Calculated properties

At the r²SCAN+rVV10 level, CaS(100) (Fm-3m) covered by Hf2Si(211) (I4/mcm), coincidence cell 2 (remark: this method failed a lab check: work of separation) shows a work of separation of 1.01 J/m².

According to r²SCAN+rVV10, BaNb2O6(010) (C2221) covered by AlSb(110) (F-43m) has a work of separation of 1.10 J/m², a shortest distance across the interface of 1.78 Å and an interface dipole potential of 1.09 eV.

According to r²SCAN+rVV10, Fm-3m LiCl(100) on R-3m KPrO2(10-14) has a work of separation of 0.767 J/m², a shortest distance across the interface of 1.92 Å and an interface dipole potential of 2.04 eV.

At the r²SCAN+rVV10 level, SrNb2O6(010) (P21/c) covered by SrTiO3(110) (Pm-3m) shows a work of separation of 2.05 J/m², a shortest distance across the interface of 2.00 Å and an interface dipole potential of 0.225 eV.

At the r²SCAN+rVV10 level, BaI2(100) (Pnma) covered by In(110) (I4/mmm) (remark: this method failed a lab check: work of separation) shows a work of separation of 0.272 J/m².

At the r²SCAN+rVV10 level, P63/mmc C(0001) on P4/nmm LaOCl(001) (remark: this method failed a lab check: work of separation) shows a work of separation of 0.263 J/m².

According to r²SCAN+rVV10, As2Se3(010) (P21/c) covered by LiI(100) (Fm-3m) has a work of separation of 0.263 J/m², a shortest distance across the interface of 3.05 Å and an interface dipole potential of -0.00852 eV.

At the r²SCAN+rVV10 level, CaCN2(11-20) (R-3m) covered by SrS(100) (Fm-3m) shows a work of separation of 0.613 J/m², a shortest distance across the interface of 2.75 Å and an interface dipole potential of 0.615 eV.

According to r²SCAN+rVV10, P-6m2 NbN(10-12) on Fm-3m CaS(100), fit 2 (remark: this method failed a lab check: work of separation) has a work of separation of 1.67 J/m².

At the r²SCAN+rVV10 level, TiO2(101) (I41/amd) covered by HfSe2(0001) (P-3m1) shows a work of separation of 0.265 J/m², a shortest distance across the interface of 2.86 Å and an interface dipole potential of -0.130 eV.

At the r²SCAN+rVV10 level, CdSe(11-20) (P63mc) covered by BN(110) (F-43m) shows a work of separation of 0.304 J/m², a shortest distance across the interface of 2.77 Å and an interface dipole potential of 0.336 eV.

At the r²SCAN+rVV10 level, CuBS2(110) (I-42d) covered by MgCO3(10-14) (R-3c) shows a work of separation of 0.342 J/m², a shortest distance across the interface of 1.54 Å and an interface dipole potential of -0.664 eV.